Computed values

With GGA-PBEsol, we obtain for the band of the O-H stretch of hydrogen-bonded OH bonded to Si (one mode per cell) at the reacting site after the step O-H* + Hf(MeCp)2Me(OMe) → O-Hf(MeCp)2Me* + MeOH on α-cristobalite SiO2(101) with 4.9 single silanols per nm² (1.6 nm² cell) (remark: such values missed their lab check in r2SCAN+rVV10; the product may have lower forms) a harmonic wavenumber of 3371 cm-1.